Simulation summary

Within DFT (PBEsol), GeSiN2O [P21] (+2.4% biaxial strain in (001), no Poisson relaxation) is found to have a hole effective mass (harmonic mean over directions) of 3.728 m_0, an E(ε) − E(0) of 12.57 meV/atom and a mean biaxial stress (tension positive) of 6.539 GPa.